{"compound": "orthorhombic Zr₂Mo₂CN₃", "space_group": "Cmmm", "method": "PBEsol", "average volume per atom [Å3/atom]": 11.0}
{"compound": "Al5P2Sb3", "space_group": "I-4m2", "method": "HSE06", "calculated VBM–CBM gap [eV]": 1.35}
{"compound": "monoclinic AlGaAsSb", "space_group": "Cc", "method": "TASK", "CBM effective mass [m0]": 0.19}
{"compound": "rhombohedral K₂LiSb", "space_group": "R3m", "method": "PET-MAD-S 1.6 (machine-learned potential)", "average volume per atom [Å3/atom]": 33.5}
{"compound": "trigonal W₃SnS₆Se₂", "space_group": "P3m1", "method": "r²SCAN+D3(BJ)", "lowest ω_opt(Γ) (< 0 if imaginary) [cm^-1]": 14.07}
{"compound": "orthorhombic MoZnB₄", "space_group": "Immm", "method": "PET-OMat-S (machine-learned potential)", "lowest ω_opt(Γ) (< 0 if imaginary) [cm^-1]": 61.97}
{"compound": "orthorhombic Ca₄Ag₃AuP₄", "space_group": "Imm2", "method": "SevenNet-l3i5 (machine-learned potential)", "lowest ω_opt(Γ) (< 0 if imaginary) [cm^-1]": -39.97}
{"compound": "trigonal SrCa₂O₃", "space_group": "P3̄m1", "system": "at 6 GPa", "method": "LDA", "calculated direct gap Eg,dir [eV]": 3.402}